PBEsol+D3 run on CdInAlO₄ (R3m, no. 160) (remark: doubtful: the differences between the cells may be largely numerical noise or rounding) finished: mean electron effective mass = 0.21 m_e
GGA-PBE run on MgSnTa₂O₈ (Amm2, no. 38), +0.5% biaxial strain parallel to (010) finished: computed smallest direct gap = 2.424 eV
WC run on TiBr3, sheet finished: largest spin moment on one atom = 0.818 μB
SevenNet-0 (machine-learned potential) run on Fe2AlO4 (Imma) (remark: not the ground state) finished: volume = 10.7 Å³/atom